## AlN, defect pair of a zirconium-on-aluminum substitution and a sulfur-on-nitrogen substitution, in its lowest form at each charge
hybrid DFT (HSE06) results
remark: a charge isn't stable at this strain; not checked against measurements
change in formation energy at a hydrostatic volume change of +1.5% (charge -1, Fermi level at the valence band top): -447 meV
change in formation energy at +2% biaxial strain in the (001) plane (charge -1, Fermi level at the valence band top): -1017 meV